First-principles data

Task: estimate the DFT (r2SCAN) result for MgTlInZnF6 in F-43m.
Answer: energy of mixing from MgTl2ZnF6 and MgIn2ZnF6 in the Fm-3m structure -0.174 meV/atom